rVV10 predicts that Pb$_2$MgI$_6$ in P$\bar{3}$1m, No. 162 has a harmonic mean of the directional hole effective masses of 0.572 m₀, a Voigt–Reuss–Hill shear modulus of 7.42 GPa, a VRH Young's modulus of 19.45 GPa, a second-order elastic constant C$_{11}$ of 33.85 GPa and a second-order elastic constant C$_{12}$ of 12.42 GPa. DFT (PBEsol) gives CsSnTlCl$_6$ in P312, No. 149 an average volume per atom of 37 Å3/atom. SevenNet-l3i5 (machine-learned potential) gives Mo$_2$Si$_3$C$_5$ in R3m, No. 160 (remark: without LO-TO splitting) a maximum zone-center phonon frequency (no LO-TO splitting) of 905 cm^-1. DFT (PBEsol) gives LaTaN$_2$O in Fmm2, No. 42 an electron effective mass of 0.36 m₀.